First-principles data

Task: estimate the PBEsol+SOC result for a (110) slab of Sc-Mn-Rh compound ScMnRh2 (space group No. 225) (4.4 Å thick layer).
Answer: average DOS within approximately ±0.2 eV of the Fermi level 0.858 states/eV per atom, maximum spin magnetic moment on a single atom 3.510 μB and maximum absolute site-resolved orbital moment m_orb 0.014 μB

Q: What does HSE06 give for a (11-20) slab of Sc2SbTe (space group No. 194) (6.1 Å thick layer)?
A: The average DOS within approximately ±0.2 eV of the Fermi level is 0.473 states/eV per atom.

Task: estimate the PBEsol result for a (100) slab of Ca-Cu-Zn compound CaCu2Zn2 (space group No. 139) (8.2 Å thick layer).
Answer: average DOS within approximately ±0.2 eV of the Fermi level 0.441 states/eV per atom

Task: estimate the BEEF-vdW result for the Pd-Au-Ag-Cu compound Pd2Au2AgCu2 (space group No. 12).
Answer: average DOS within approximately ±0.2 eV of the Fermi level 0.301 states/eV per atom

Task: estimate the r2SCAN result for a (010) slab of Gd-Sn compound GdSn2 (space group No. 63) (8.1 Å thick layer).
Answer: average DOS within approximately ±0.2 eV of the Fermi level 0.569 states/eV per atom, spin polarisation of the electronic states near the Fermi level -24.76 % and maximum spin magnetic moment on a single atom 6.871 μB

Task: estimate the HSE06 result for a (11-20) slab of Zr2SbP (space group No. 194) (3.8 Å thick layer).
Answer: average DOS within approximately ±0.2 eV of the Fermi level 0.331 states/eV per atom

Q: What does vdW-DF2 give for hafnium nickel silicide (HfNiSi3) (space group No. 65)?
A: The average DOS within approximately ±0.2 eV of the Fermi level is 0.200 states/eV per atom.

Task: estimate the AM05 result for a (110) slab of lanthanum indium selenide (La5InSe4) (space group No. 87) (13.7 Å thick layer).
Answer: average DOS within approximately ±0.2 eV of the Fermi level 0.469 states/eV per atom

Q: What does HSE06 give for hafnium mononitride (space group No. 194)?
A: The average DOS within approximately ±0.2 eV of the Fermi level is 0.224 states/eV per atom.

Task: estimate the r2SCAN+rVV10 result for a (001) slab of Zr-Al compound Zr4Al (space group No. 87) (8.5 Å thick layer).
Answer: average DOS within approximately ±0.2 eV of the Fermi level 1.161 states/eV per atom

Q: What does PBEsol give for a (101) slab of Mn-Co compound MnCo5 (space group No. 123) (7.1 Å thick layer) (remark: doubtful)?
A: The average DOS within approximately ±0.2 eV of the Fermi level is 1.303 states/eV per atom, the spin polarisation of the electronic states near the Fermi level is -36.00 % and the maximum spin magnetic moment on a single atom is 1.818 μB.

Q: What does r2SCAN give for a (11-20) slab of Ba-Zn-In compound Ba4Zn2In (space group No. 166) (8.6 Å thick layer)?
A: The average DOS within approximately ±0.2 eV of the Fermi level is 0.859 states/eV per atom.